CH2OH adsorbed on the Ir(211) surface with 1.6 preadsorbed acetylacetonate ligands per nm², 1.82 nm² cell, acac: acetylacetonate | rev-vdW-DF2 (remark: the layer has a lower arrangement that the search missed; the search may have missed a lower arrangement of the layer) | smallest bond length between C of the adsorbate and Ir of the surface: 2.06 Å | smallest bond length between O of the adsorbate and Ir of the surface: 2.25 Å | length of the C–H bond in the adsorbed state: 1.10 Å | length of the C–O bond in the adsorbed state: 1.47 Å | length of the O–H bond in the adsorbed state: 0.99 Å